First-principles data

r²SCAN+SOC predicts that ZnPtZr6 in #200 has an enthalpy of formation of -0.36 eV atom⁻¹. PBEsol gives PbPt2Ti2Si in #160 an enthalpy of formation of -0.72 eV atom⁻¹.